Computed values

r2SCAN+D3(BJ)-ATM gives a neutral Br-on-Cl antisite in a sheet of AgBrCl (36-atom cell) a near-Fermi-level density of states (DOS, window half-width ≈ 0.4 eV) of 0.769 states/eV per atom. r²SCAN gives neutral v_N (next to 6 W) in CrW4NbN6 [P-6m2] (48-atom supercell, referenced to the pure elements) (remark: not the ground state; doubtful: the cells may differ in a second way, such as a distortion that only some of them made, so their differences needn't come from the stated change) a defect formation energy of 0.26 eV. Experimentally, SnS (Pnma) has an ionisation energy of 4.71 eV (single crystal, 300 K, XPS). OFR2 predicts that a two-dimensional (2D) nanosheet of SnS (tin monosulfide) [Cmc2_1] (thickness of 3 layers) has a valence band maximum below the vacuum level of 4.62 eV. GGA-PBEsol predicts that neutral v_Pt (next to 4 Ni, 7 Pt and 1 Si) in Ni2Pt5Si [Pbam] (supercell size: 32 atoms) has a near-Fermi-level density of states (DOS, window half-width ≈ 0.4 eV) of 1.107 states/eV per atom, a spin polarization near the Fermi level of -17.98 %, a net spin magnetization integrated over the cell of 4.867 μB and a maximum site-projected spin moment of 0.438 μB. GGA-PBEsol predicts that Y3PtPd2Sn3 [P-62m] has an incompressibility of 111 GPa. SevenNet-l3i5+D3(BJ) (machine-learned potential) gives LaNaCs2Br5Cl [I4mm] (remark: doubtful: the cell and its end members may not have kept one structure) an excess enthalpy over a mechanical mixture of I4/mmm Cs2NaLaCl6 and I4/mmm Cs2NaLaBr6 of 0.181 meV per atom. SevenNet-l3i5 (machine-learned potential) predicts that LaO2 [P-1] has a volume of 16.5 Å3/atom. r²SCAN gives NiCoSi(001) surface [Pnma] (film 3.5 angstroms in thickness) (remark: doubtful) an electron work function of 4.34 eV. vdW-DF2 gives neutral v_Se in NbNa3Se4 [I-43m] (32-atom supercell, referenced to the pure elements) (remark: doubtful: it includes the strain energy of another functional's geometry) a defect formation energy of 3.31 eV. vdW-DF2 gives neutral v_In (site 4 of 5) in GaIn7As7Sb [Cm] (32-atom supercell, referenced to the pure elements) (remark: doubtful: it includes the strain energy of another functional's geometry) a defect formation energy of 1.21 eV. PET-OMat-S (machine-learned potential) gives Co4Fe3Cr [Fmm2] a formation energy per atom of 0.04 eV atom⁻¹. r²SCAN gives Fe_V in Co3V [Pm-3m] (1/8 substitution) (remark: doubtful: the cells may be in different spin or electronic states, so their differences needn't come from the stated change) a ΔE_sub of -1.07 eV. BEEF-vdW gives Sb_Ni (site 2 of 2) in Ni4CaO8 [R-3m] (1/8 substitution) a ΔE_sub of -1.90 eV. v2-sregTM gives RuSrSb2(100) surface [P4/nmm] (film 8.7 angstroms in thickness) an electron work function of 3.91 eV. Measurements on undoped ZnTiO3 (R-3) find a band gap of 3.1 eV. r²SCAN gives Ag_Zn in ecandrewsite (zinc metatitanate) (1/8 substitution) a computed largest energy gap near the Fermi level of 2.408 eV and a computed occupied-unoccupied gap of 0.000 eV. SCAN+rVV10 gives ZrCa2O4 [Pbam] (remark: doubtful: it includes the strain energy of another functional's geometry) a formation energy per atom of -3.62 eV atom⁻¹. HSE gives Cu4NiCo(11-20) surface [P3m1] (film 3.7 angstroms in thickness) a net spin moment of 0.49 Bohr magnetons per atom. r2SCAN+rVV10 gives GaNiFeNb(100) surface [I-4m2] (film 3.8 angstroms in thickness) a surface energy γ of 2.50 J/m^2. r²SCAN predicts that Rb2NbBr2I4 [C2/m] has a formation energy per atom of -1.37 eV atom⁻¹. HSE12s gives Sn2Au2CaSr(11-20) surface [P-3m1] (film 9.6 angstroms in thickness) a computed bandgap energy of 0.00 eV. r²SCAN gives the (010) surface of Au6Ag5Sn [C2/m] (8.7 Å film) a near-Fermi-level density of states (DOS, window half-width ≈ 0.2 eV) of 0.309 states/eV per atom. GGA-PBEsol predicts that Ti2NbMn3 [P4/mmm] has a near-Fermi-level density of states (DOS, window half-width ≈ 0.4 eV) of 0.965 states/eV per atom. AM05 predicts that a slab model of the (001) surface of Bi2Pd5Sr (about 12 Å thick, orientation given in the ordered crystal's axes, with lead in place of the outermost bismuth) has a near-Fermi-level density of states (DOS, window half-width ≈ 0.2 eV) of 0.756 states/eV per atom. r²SCAN gives W_Ge (6-fold site) in gamma-germanium nitride [Fd-3m] (1/24 substitution) a net spin magnetization integrated over the cell of 2 μB.